Relaxed structures from a DFT study of N on O's site near the interface of Al2SiO5 on GaN(0001)

They can include metastable forms and reference structures, such as a clean host or a free molecule. Learned potentials proposed many of the starting structures, and made any amorphous part.

A periodic cell (Al30Ga75H4N76O75Si15, charge +4, net moment 1 μB), relaxed in r2SCAN:
275
Lattice="11.4785 0 0 -0.4415 11.47 0 0.5053 -0.5656 23.5528" pbc="T T T"
N 3.58 0.921 0.044
N 10.29 7.84 0.046
N 7.248 8.616 0.008
N 0.461 1.667 0.064
N 2.695 3.95 0.081
N 8.069 5.55 0.063
N 0.995 10.135 0.05
N 9.381 10.877 0.072
N 4.956 6.274 0.342
Ga 8.459 0.734 0.483
Ga 5.379 1.482 0.498
Ga 7.559 3.73 0.549
Ga 10.678 3.01 0.635
Ga 4.475 4.435 0.645
Ga 1.417 5.289 0.623
Ga 9.883 6 0.599
Ga 6.766 6.859 0.635
Ga 3.576 7.581 0.58
Ga 5.872 9.846 0.568
Ga 2.806 10.569 0.613
Ga 2.229 2.183 0.695
Ga 0.58 8.331 0.657
Ga 8.948 9.086 0.705
Ga -0.335 11.382 0.716
N 8.464 0.681 2.477
N 5.389 1.432 2.487
N 7.586 3.733 2.521
N 5.85 9.87 2.535
N 2.281 2.181 2.624
N 10.68 2.973 2.59
N 4.495 4.473 2.602
N 1.42 5.283 2.584
N 9.82 6.028 2.564
N 6.73 6.806 2.595
N 3.604 7.559 2.567
N 0.556 8.32 2.594
N 8.944 9.09 2.629
N 2.751 10.608 2.572
N -0.352 11.368 2.638
Ga 6.715 0.178 3.175
Ga 3.637 0.915 3.207
Ga 8.904 2.456 3.175
Ga 5.835 3.203 3.187
Ga 2.728 3.977 3.223
Ga 11.134 4.753 3.218
Ga 8.048 5.507 3.193
Ga 4.947 6.275 3.184
Ga 10.268 7.802 3.232
Ga 7.161 8.589 3.219
Ga 4.082 9.339 3.194
Ga 0.995 10.102 3.244
Ga 9.344 10.888 3.223
Ga 0.515 1.688 3.254
Ga 1.868 7.045 3.25
N 6.706 0.166 5.138
N 8.906 2.448 5.137
N 5.821 3.211 5.144
N 4.936 6.274 5.141
N 3.614 0.915 5.166
N 0.517 1.681 5.202
N 2.722 3.974 5.175
N 11.125 4.745 5.168
N 8.035 5.505 5.151
N 1.853 7.045 5.194
N 10.254 7.811 5.182
N 7.146 8.577 5.169
N 4.061 9.335 5.154
N 0.972 10.103 5.192
N 9.348 10.876 5.173
Ga 11.554 -0.104 5.84
Ga 8.464 0.676 5.803
Ga 5.372 1.435 5.793
Ga 2.287 2.191 5.825
Ga 10.664 2.964 5.802
Ga 7.582 3.721 5.789
Ga 4.491 4.496 5.788
Ga 1.406 5.258 5.816
Ga 9.798 6.025 5.796
Ga 6.694 6.785 5.782
Ga 3.627 7.552 5.809
Ga 0.535 8.33 5.844
Ga 8.913 9.088 5.806
Ga 5.814 9.854 5.802
Ga 2.734 10.603 5.83
N 5.358 1.428 7.739
N 7.58 3.704 7.746
N 4.482 4.487 7.739
N 9.807 6.014 7.74
N 6.689 6.765 7.73
N 11.548 -0.122 7.803
N 8.472 0.66 7.753
N 2.279 2.178 7.787
N 10.668 2.954 7.753
N 1.408 5.25 7.758
N 3.629 7.531 7.753
N 0.549 8.331 7.795
N 8.918 9.068 7.756
N 5.809 9.839 7.754
N 2.725 10.585 7.789
Ga 8.033 5.503 8.345
Ga 6.698 0.163 8.364
Ga 3.612 0.891 8.42
Ga 0.498 1.669 8.408
Ga 8.917 2.436 8.401
Ga 5.796 3.211 8.373
Ga 2.729 3.975 8.403
Ga 11.128 4.732 8.386
Ga 4.934 6.251 8.425
Ga 1.873 7.027 8.41
Ga 10.257 7.797 8.391
Ga 7.145 8.546 8.367
Ga 4.048 9.296 8.435
Ga 9.331 10.843 8.437
Ga 0.971 10.11 8.494
N 6.674 0.182 10.294
N 5.767 3.212 10.323
N 11.131 4.728 10.333
N 8.044 5.502 10.277
N 1.879 7.021 10.336
N 10.288 7.781 10.329
N 7.136 8.527 10.297
N 3.592 0.881 10.379
N 0.464 1.665 10.366
N 8.917 2.436 10.374
N 2.708 3.974 10.363
N 4.933 6.225 10.383
N 4.04 9.265 10.384
N 9.283 10.832 10.406
N 0.955 10.139 10.507
Ga 5.35 1.422 10.94
Ga 2.244 2.177 10.889
Ga 7.544 3.707 10.855
Ga 9.802 6.014 10.9
Ga 6.701 6.756 10.949
Ga 5.816 9.829 10.87
Ga 8.4 0.665 11.002
Ga 10.669 2.98 11.006
Ga 4.459 4.476 11.045
Ga 1.404 5.271 10.978
Ga 0.565 8.292 10.975
Ga 8.886 9.005 11.016
Ga 11.457 -0.091 11.06
Ga 3.619 7.494 11.134
Ga 2.787 10.565 11.139
H 9.016 8.713 12.508
O 6.027 10.156 12.615
O 2.163 2.087 12.749
N 7.6 4.103 12.708
O 5.315 1.63 12.819
O 9.835 5.761 12.768
O 6.887 6.573 12.762
O 0.996 8.151 12.773
O 11.044 0.359 12.911
O 8.234 0.894 12.892
O 11.047 3.154 12.903
O 4.169 4.108 12.902
O 1.192 5.423 12.868
O 3.585 7.053 12.907
O 3.331 10.455 12.894
Al 0.558 1.771 13.535
Al 11.151 4.824 13.525
Al 3.768 2.241 13.602
Al 8.276 5.644 13.663
Al 6.734 1.256 13.806
Al 2.145 6.649 13.789
Al 9.522 0.121 13.919
Si 6.46 9.946 14.102
O 8.119 10.023 14.114
Si 0.571 8.805 14.196
Si 4.27 4.744 14.429
Al 6.308 7.066 14.403
O 10.504 8.906 14.437
O 1.348 10.188 14.449
Si 2.865 10.802 14.385
O 3.389 0.904 14.667
O 5.544 5.582 14.845
O 8.104 7.105 14.762
O 5.877 8.666 14.838
O 6.429 -0.176 14.947
O 8.776 4.534 14.936
O 7.049 2.461 14.962
Al 8.903 8.647 14.975
O 4.056 3.241 15.121
O 2.934 5.492 15.066
O 1.156 7.53 15.1
O 0.708 1.695 15.208
O 11.241 5.225 15.298
O 9.62 0.755 15.486
O 3.61 10.319 15.834
Si 9.813 4.761 16.072
Si 6.7 2.505 16.501
Al 0.13 6.757 16.474
O 8.788 9.3 16.522
Al 5.621 -0.311 16.623
Al 1.084 0.843 16.602
Al 3.615 2.416 16.734
O 5.34 1.554 16.77
O 10.125 3.373 16.899
Al 2.766 5.046 16.912
O 0.793 10.593 16.883
Al 9.511 1.421 17.035
O 1.772 3.5 16.955
O 9.764 6.138 16.98
O 6.62 3.959 17.127
O 2.711 0.999 17.317
O 1.495 6.179 17.442
O 11.199 8.158 17.435
Al 2.682 10.662 17.399
O 7.777 1.692 17.498
O 3.923 6.678 17.514
O 6.79 6.867 17.493
Al 0.26 3.254 17.748
O 4.005 3.916 17.705
O 6.561 10.246 17.669
O 11.328 1.408 17.908
Si 8.167 9.781 17.875
Si 0.421 9.446 17.99
Al 8.459 6.799 18.179
Si 5.379 7.012 18.235
O 2.063 9.083 18.208
O 4.241 10.875 18.196
O 9.349 -0.205 18.295
Al 2.48 7.35 18.404
Al 5.568 4.112 18.48
O 8.357 8.493 18.868
O 5.054 8.35 19.078
O 11.323 4.149 19.19
Al 5.464 10.1 19.169
O 11.248 10.219 19.215
Al 10.765 0.18 19.278
O 8.787 5.351 19.255
O 5.463 5.694 19.299
Al 7.519 1.812 19.38
O 9.163 2.587 19.45
O 6.197 2.953 19.635
Si 9.748 4.142 19.657
O 7.088 0.152 19.985
O 2.241 6.939 20.019
O 10.677 0.935 20.921
Al 5.666 5.996 21.024
O 5.374 10 21.038
O 1.767 -0.362 21.315
O 7.637 2.123 21.34
O 1.413 2.571 21.297
O 10.106 3.877 21.292
O 2.381 4.71 21.307
O 9.426 7.289 21.276
O 6.38 7.542 21.298
O 8.065 9.891 21.335
O 4.585 2.459 21.408
O 0.258 8.657 21.436
O 2.945 9.022 21.395
Al 9.425 2.191 21.524
Si 6.157 2.956 21.533
Al 0.48 4.237 21.524
O 0.389 6.06 21.452
Si 2.444 6.338 21.49
Si 6.758 10.81 21.46
O 4.127 6.652 21.592
Al 7.977 8.165 21.637
Al 4.617 8.47 21.626
O 6.337 4.571 21.651
Al 0.83 0.995 21.756
Al 3.061 3.166 21.776
Si 10.913 7.321 21.838
Si 1.535 9.601 21.822
H 4.034 0.366 22.575
H 8.571 5.013 22.595
H 9.892 10.244 22.604
N 7.174 -0.337 23.242
N 9.453 1.946 23.425
N 6.294 2.69 23.439
N 2.326 6.522 23.38
N 11.697 4.173 23.492
N 4.641 8.751 23.536

A periodic cell (Al30Ga75H4N76O75Si15, charge +1), relaxed in r2SCAN:
275
Lattice="11.4785 0 0 -0.4415 11.47 0 0.5053 -0.5656 23.5528" pbc="T T T"
N 3.589 0.923 0.032
N 7.241 8.607 0.042
N 0.998 10.135 0.042
N 0.47 1.664 0.063
N 2.697 3.962 0.088
N 8.077 5.554 0.078
N 10.286 7.846 0.064
N 9.384 10.873 0.078
Ga 8.461 0.725 0.497
Ga 5.385 1.493 0.496
Ga 7.573 3.734 0.548
Ga 3.638 7.534 0.536
Ga 10.688 3.005 0.646
Ga 4.506 4.514 0.58
Ga 1.418 5.295 0.629
Ga 9.88 6.005 0.607
Ga 6.7 6.829 0.62
Ga 5.851 9.834 0.56
Ga 2.82 10.553 0.59
Ga 2.245 2.191 0.689
Ga 0.588 8.332 0.656
Ga 8.94 9.082 0.719
Ga -0.328 11.379 0.717
N 8.473 0.687 2.482
N 5.398 1.445 2.48
N 7.6 3.741 2.517
N 3.619 7.561 2.537
N 5.849 9.88 2.529
N 2.295 2.191 2.616
N 10.693 2.979 2.595
N 4.511 4.498 2.554
N 1.43 5.294 2.583
N 9.829 6.039 2.568
N 6.725 6.81 2.581
N 0.566 8.332 2.591
N 8.95 9.1 2.639
N 2.76 10.616 2.556
N -0.343 11.377 2.637
Ga 6.718 0.186 3.167
Ga 3.647 0.922 3.195
Ga 0.53 1.699 3.249
Ga 8.913 2.467 3.17
Ga 5.836 3.227 3.159
Ga 2.752 3.995 3.195
Ga 11.146 4.766 3.212
Ga 8.05 5.525 3.177
Ga 4.95 6.287 3.17
Ga 1.887 7.061 3.234
Ga 10.278 7.816 3.229
Ga 7.16 8.593 3.203
Ga 4.083 9.339 3.176
Ga 1.007 10.114 3.237
Ga 9.353 10.897 3.224
N 6.721 0.183 5.131
N 8.925 2.464 5.13
N 5.834 3.231 5.121
N 8.05 5.527 5.138
N 4.947 6.291 5.132
N 4.073 9.351 5.143
N 3.631 0.93 5.157
N 0.539 1.694 5.198
N 2.744 3.989 5.156
N 11.146 4.76 5.159
N 1.87 7.063 5.181
N 10.271 7.832 5.178
N 7.159 8.595 5.157
N 0.99 10.121 5.187
N 9.366 10.891 5.173
Ga 11.574 -0.09 5.832
Ga 8.482 0.691 5.79
Ga 5.392 1.455 5.775
Ga 2.311 2.209 5.812
Ga 10.688 2.98 5.785
Ga 7.598 3.739 5.758
Ga 4.51 4.51 5.77
Ga 1.433 5.273 5.797
Ga 9.821 6.04 5.773
Ga 6.708 6.803 5.764
Ga 3.644 7.569 5.797
Ga 0.557 8.343 5.83
Ga 8.926 9.101 5.795
Ga 5.83 9.867 5.788
Ga 2.756 10.618 5.821
N 8.496 0.686 7.743
N 5.379 1.463 7.726
N 10.698 2.979 7.737
N 7.601 3.734 7.714
N 4.502 4.512 7.726
N 1.437 5.275 7.745
N 9.836 6.041 7.715
N 6.702 6.799 7.716
N 3.645 7.563 7.744
N 5.825 9.868 7.745
N 11.566 -0.098 7.799
N 2.304 2.203 7.783
N 0.569 8.358 7.785
N 8.929 9.094 7.751
N 2.747 10.614 7.787
Ga 6.714 0.196 8.343
Ga 8.057 5.538 8.297
Ga 3.638 0.92 8.412
Ga 0.522 1.695 8.396
Ga 8.937 2.474 8.363
Ga 5.824 3.247 8.355
Ga 2.752 4.003 8.396
Ga 11.154 4.761 8.36
Ga 4.944 6.281 8.403
Ga 1.891 7.057 8.396
Ga 10.276 7.825 8.367
Ga 7.154 8.579 8.362
Ga 4.069 9.326 8.431
Ga 9.348 10.866 8.429
Ga 0.991 10.137 8.48
N 8.078 5.556 10.216
N 6.704 0.23 10.266
N 8.956 2.481 10.325
N 5.802 3.264 10.306
N 11.166 4.758 10.313
N 1.897 7.054 10.329
N 10.306 7.817 10.305
N 7.138 8.566 10.306
N 3.628 0.911 10.383
N 0.496 1.69 10.36
N 2.738 4.003 10.365
N 4.936 6.257 10.362
N 4.067 9.298 10.384
N 9.303 10.857 10.411
N 0.976 10.17 10.497
Ga 7.606 3.797 10.847
Ga 5.39 1.463 10.937
Ga 2.28 2.204 10.89
Ga 9.83 6.044 10.859
Ga 6.716 6.77 10.88
Ga 5.837 9.884 10.898
Ga 8.428 0.712 10.968
Ga 10.703 3.01 10.982
Ga 1.432 5.302 10.969
Ga 0.581 8.321 10.954
Ga 8.905 9.017 11.013
Ga 11.481 -0.065 11.059
Ga 4.492 4.51 11.055
Ga 3.638 7.524 11.123
Ga 2.812 10.587 11.13
H 8.996 8.642 12.491
O 6.024 10.373 12.599
N 7.562 3.845 12.709
O 9.814 5.706 12.715
O 6.823 6.375 12.679
O 8.332 1.088 12.84
O 5.403 1.785 12.803
O 2.21 2.095 12.751
O 0.962 8.17 12.761
O 11.072 0.379 12.909
O 11.085 3.164 12.889
O 4.162 4.157 12.924
O 1.198 5.446 12.869
O 3.579 7.073 12.902
O 3.309 10.417 12.893
Al 7.039 2.193 13.445
Al 0.598 1.782 13.527
Al 11.15 4.838 13.502
Al 8.221 5.477 13.54
Al 3.827 2.23 13.617
Al 2.158 6.657 13.801
Al 9.499 0.187 13.898
O 8.129 10.098 14.022
Si 6.439 10.083 14.093
Si 0.546 8.815 14.187
Al 6.312 7.037 14.289
O 1.32 10.204 14.439
Si 2.862 10.783 14.386
Si 4.267 4.753 14.462
O 10.484 8.877 14.467
O 3.429 0.882 14.649
O 8.1 7.053 14.604
O 5.915 8.652 14.598
O 8.769 4.495 14.897
O 5.548 5.59 14.865
Al 8.83 8.645 14.856
O 7.115 2.381 15.107
O 4.073 3.24 15.145
O 2.944 5.51 15.11
O 1.156 7.541 15.089
O 6.456 -0.276 15.152
O 0.774 1.741 15.2
O 11.21 5.243 15.28
O 9.721 0.756 15.477
O 3.546 10.273 15.849
Si 9.783 4.755 16.053
Al 0.103 6.761 16.447
O 8.616 9.225 16.431
Al 1.063 0.833 16.58
Si 6.673 2.439 16.6
Al 5.606 -0.369 16.655
Al 3.622 2.411 16.776
O 5.301 1.526 16.855
O 10.114 3.371 16.88
O 0.756 10.585 16.879
Al 9.493 1.365 17.027
O 1.777 3.516 16.993
Al 2.781 5.055 16.983
O 9.702 6.121 16.964
O 6.615 3.899 17.23
O 2.686 0.985 17.312
O 1.465 6.191 17.434
O 11.152 8.16 17.401
Al 2.652 10.644 17.4
O 7.776 1.607 17.544
Al 0.243 3.242 17.733
O 3.895 6.623 17.695
O 6.712 6.794 17.728
O 4.016 3.901 17.758
Si 8.14 9.707 17.843
O 6.528 10.139 17.758
O 11.31 1.392 17.896
Si 0.387 9.431 17.977
O 9.368 -0.278 18.237
Al 8.432 6.744 18.235
O 2.022 9.065 18.2
O 4.208 10.812 18.219
Si 5.324 6.911 18.523
Al 2.418 7.339 18.456
Al 5.569 4.092 18.603
O 8.437 8.452 18.838
O 11.32 4.107 19.19
Al 5.441 10.074 19.223
O 11.242 10.195 19.22
Al 10.75 0.149 19.264
O 8.821 5.313 19.275
O 4.968 8.312 19.285
Al 7.54 1.726 19.396
O 9.164 2.545 19.458
O 6.201 2.821 19.645
O 5.391 5.597 19.553
Si 9.754 4.093 19.674
O 7.093 0.076 19.965
O 2.075 6.965 20.058
O 10.68 0.9 20.914
O 5.353 10.025 21.089
O 1.75 -0.371 21.303
O 1.416 2.564 21.306
O 10.111 3.819 21.304
O 2.333 4.721 21.307
O 9.393 7.295 21.299
O 6.359 7.495 21.347
O 8.047 9.858 21.348
O 7.662 1.966 21.351
O 4.609 2.599 21.421
O 2.933 9.044 21.365
Al 9.434 2.141 21.542
Si 6.238 2.927 21.515
O 6.694 4.473 21.507
Al 5.672 5.874 21.494
O 0.293 6.025 21.474
Si 2.42 6.349 21.499
O 4.055 6.676 21.51
Al 4.612 8.435 21.523
O 0.235 8.648 21.453
Si 6.758 10.802 21.481
Al 0.461 4.229 21.557
Al 7.937 8.138 21.688
Al 0.832 0.988 21.76
Al 3.05 3.199 21.791
Si 1.523 9.592 21.816
Si 10.879 7.315 21.857
H 4.044 0.358 22.564
H 8.546 5 22.61
H 9.894 10.231 22.612
N 7.181 -0.342 23.258
N 9.467 1.933 23.437
N 6.315 2.691 23.423
N 2.318 6.52 23.375
N 11.695 4.168 23.511
N 5.478 5.715 23.536
N 4.633 8.736 23.497

A periodic cell (Al30Ga75H4N76O75Si15, charge +2, net moment 1 μB), relaxed in r2SCAN:
275
Lattice="11.4785 0 0 -0.4415 11.47 0 0.5053 -0.5656 23.5528" pbc="T T T"
N 3.579 0.925 0.036
N 0.988 10.134 0.042
N 0.463 1.662 0.071
N 2.695 3.96 0.081
N 8.065 5.55 0.088
N 10.273 7.839 0.06
N 7.233 8.609 0.06
N 9.374 10.869 0.093
Ga 8.447 0.713 0.523
Ga 5.376 1.493 0.499
Ga 3.634 7.529 0.549
Ga 7.563 3.734 0.568
Ga 4.503 4.516 0.578
Ga 1.405 5.287 0.617
Ga 9.872 5.997 0.607
Ga 6.693 6.827 0.636
Ga 0.577 8.327 0.648
Ga 5.845 9.837 0.578
Ga 2.804 10.559 0.602
Ga 2.237 2.194 0.696
Ga 10.681 3.004 0.658
Ga 8.936 9.076 0.734
Ga -0.339 11.377 0.728
N 8.455 0.689 2.503
N 5.383 1.449 2.485
N 7.583 3.742 2.533
N 3.602 7.561 2.54
N 5.835 9.886 2.544
N 2.275 2.194 2.624
N 10.674 2.981 2.606
N 4.497 4.499 2.554
N 1.41 5.294 2.577
N 9.814 6.038 2.574
N 6.711 6.812 2.595
N 0.548 8.334 2.586
N 2.74 10.622 2.564
N -0.362 11.381 2.648
N 8.935 9.102 2.653
Ga 6.699 0.194 3.183
Ga 3.629 0.929 3.199
Ga 8.895 2.47 3.186
Ga 5.818 3.23 3.167
Ga 2.733 4.001 3.19
Ga 11.128 4.767 3.219
Ga 8.035 5.528 3.188
Ga 4.932 6.288 3.171
Ga 1.864 7.06 3.226
Ga 10.262 7.815 3.23
Ga 7.144 8.597 3.211
Ga 4.063 9.344 3.174
Ga 0.986 10.115 3.238
Ga 9.335 10.901 3.237
Ga 0.51 1.703 3.259
N 5.816 3.236 5.135
N 4.925 6.293 5.138
N 4.049 9.361 5.143
N 6.701 0.197 5.154
N 3.61 0.94 5.166
N 0.507 1.703 5.216
N 8.9 2.472 5.154
N 2.719 3.994 5.158
N 11.121 4.76 5.175
N 8.031 5.529 5.159
N 1.842 7.066 5.179
N 10.249 7.836 5.185
N 7.136 8.602 5.174
N 0.962 10.127 5.193
N 9.338 10.903 5.192
Ga 11.549 -0.085 5.837
Ga 8.462 0.705 5.816
Ga 5.367 1.466 5.786
Ga 2.283 2.214 5.807
Ga 10.656 2.985 5.807
Ga 7.575 3.742 5.776
Ga 4.486 4.508 5.759
Ga 1.409 5.276 5.793
Ga 9.804 6.046 5.776
Ga 6.686 6.805 5.757
Ga 3.616 7.577 5.772
Ga 0.534 8.348 5.827
Ga 8.909 9.108 5.793
Ga 5.803 9.88 5.779
Ga 2.73 10.627 5.811
N 4.47 4.503 7.723
N 9.817 6.056 7.732
N 6.673 6.804 7.729
N 3.608 7.578 7.722
N 5.791 9.893 7.745
N 11.53 -0.09 7.817
N 8.469 0.718 7.792
N 5.348 1.481 7.75
N 2.262 2.207 7.788
N 10.645 2.989 7.783
N 7.568 3.749 7.756
N 1.406 5.281 7.753
N 0.54 8.367 7.794
N 8.909 9.109 7.762
N 2.713 10.625 7.785
Ga 6.682 0.217 8.348
Ga 8.044 5.551 8.283
Ga 4.886 6.281 8.34
Ga 7.125 8.606 8.309
Ga 3.6 0.929 8.403
Ga 0.481 1.703 8.397
Ga 8.887 2.504 8.437
Ga 5.79 3.262 8.377
Ga 2.717 4.002 8.377
Ga 11.126 4.772 8.369
Ga 1.864 7.067 8.378
Ga 10.252 7.84 8.373
Ga 4.03 9.337 8.401
Ga 9.314 10.882 8.442
Ga 0.961 10.147 8.471
N 8.073 5.606 10.234
N 6.667 0.249 10.288
N 11.137 4.771 10.342
N 4.871 6.251 10.306
N 1.884 7.061 10.322
N 10.288 7.839 10.335
N 7.099 8.596 10.267
N 3.59 0.921 10.382
N 0.44 1.697 10.373
N 5.774 3.285 10.366
N 2.699 3.994 10.356
N 4.029 9.307 10.365
N 9.252 10.873 10.448
N 8.858 2.563 10.488
N 0.948 10.181 10.509
Ga 6.645 6.809 10.672
Ga 5.793 9.901 10.829
Ga 5.347 1.478 10.929
Ga 2.232 2.199 10.878
Ga 7.5 3.9 10.921
Ga 1.421 5.308 10.938
Ga 9.833 6.068 10.889
Ga 0.578 8.33 10.947
Ga 8.378 0.736 11.016
Ga 10.671 3.024 11.012
Ga 4.428 4.513 11.04
Ga 8.863 9.022 11.003
Ga 11.448 -0.064 11.051
Ga 3.619 7.537 11.103
Ga 2.784 10.598 11.12
H 8.817 8.541 12.464
O 6.529 6.194 12.555
O 6.027 10.26 12.578
O 2.168 2.074 12.746
N 7.213 4.982 12.689
O 1.042 8.134 12.747
O 5.306 1.633 12.826
O 9.952 5.704 12.798
O 11.048 0.361 12.931
O 8.225 0.955 12.923
O 11.1 3.147 12.924
O 4.157 4.106 12.929
O 1.314 5.417 12.861
O 3.675 7.085 12.905
O 3.313 10.388 12.886
Al 11.312 4.793 13.525
Al 0.585 1.747 13.551
Al 3.756 2.206 13.611
Al 6.704 1.24 13.825
Al 8.559 5.537 13.845
Al 2.239 6.653 13.787
Al 9.517 0.17 13.918
Si 6.474 9.951 14.04
O 8.136 10.044 14.049
Si 0.587 8.759 14.166
Al 6.242 6.958 14.318
O 10.509 8.772 14.38
Si 2.86 10.751 14.374
Si 4.26 4.682 14.472
O 8.047 7.067 14.523
O 1.329 10.154 14.453
O 3.387 0.847 14.642
O 5.916 8.597 14.659
O 5.549 5.511 14.893
Al 8.883 8.627 14.856
O 6.441 -0.218 14.952
O 7.001 2.462 14.97
O 8.876 4.353 15.012
O 4.029 3.189 15.15
O 2.971 5.492 15.115
O 1.205 7.504 15.076
O 0.759 1.707 15.226
O 11.303 5.191 15.303
O 9.663 0.752 15.499
O 3.619 10.272 15.823
Si 9.924 4.683 16.136
O 8.701 9.204 16.42
Si 6.715 2.481 16.529
Al 0.181 6.744 16.455
Al 5.642 -0.345 16.634
Al 1.123 0.831 16.611
O 5.355 1.521 16.784
Al 3.654 2.415 16.813
O 9.771 6.105 16.945
O 0.824 10.581 16.884
O 10.239 3.33 16.972
Al 2.84 5.054 17.011
Al 9.55 1.365 17.075
O 1.838 3.488 17.061
O 6.669 3.921 17.189
O 2.75 0.973 17.325
O 11.204 8.162 17.353
Al 2.706 10.627 17.398
O 7.8 1.617 17.463
O 1.514 6.174 17.457
O 6.771 6.775 17.646
O 6.57 10.185 17.635
O 4.091 3.905 17.746
O 3.935 6.606 17.682
Si 8.178 9.718 17.81
O 11.386 1.351 17.947
Al 0.341 3.192 17.868
Si 0.438 9.416 17.969
O 9.4 -0.275 18.23
Al 8.469 6.736 18.236
O 2.075 9.05 18.192
O 4.264 10.828 18.192
Si 5.392 6.914 18.471
Al 2.473 7.329 18.481
Al 5.646 4.109 18.591
O 8.427 8.462 18.808
O 8.863 5.288 19.239
O 5.057 8.336 19.169
Al 5.499 10.083 19.191
O 11.253 10.148 19.204
Al 10.778 0.11 19.3
O 11.362 4.072 19.297
Al 7.553 1.711 19.364
O 9.181 2.516 19.38
O 5.471 5.623 19.518
O 6.222 2.806 19.606
Si 9.754 4.051 19.69
O 7.117 0.041 19.913
O 2.063 6.962 20.066
O 10.674 0.882 20.931
O 5.356 10.024 21.063
O 1.727 -0.384 21.291
O 7.662 1.937 21.319
O 1.423 2.551 21.293
O 10.056 3.773 21.317
O 2.332 4.721 21.296
O 9.374 7.31 21.286
O 8.053 9.865 21.345
O 4.616 2.608 21.393
O 6.351 7.52 21.353
O 2.935 9.048 21.364
Si 6.243 2.923 21.518
Al 0.445 4.219 21.523
O 6.699 4.467 21.481
Al 5.691 5.885 21.509
O 0.235 5.999 21.45
Si 2.445 6.345 21.5
O 4.071 6.686 21.477
O 0.236 8.629 21.453
Si 6.759 10.802 21.476
Al 9.424 2.099 21.597
Al 4.611 8.455 21.582
Al 7.93 8.15 21.718
Al 0.837 0.985 21.775
Al 3.053 3.198 21.786
Si 1.516 9.583 21.817
Si 10.861 7.302 21.852
H 4.034 0.358 22.568
H 8.53 4.989 22.62
H 9.879 10.23 22.627
N 7.17 -0.344 23.253
N 6.315 2.688 23.412
N 2.316 6.518 23.36
N 9.451 1.919 23.469
N 11.683 4.158 23.495
N 5.475 5.718 23.527
N 4.624 8.741 23.517
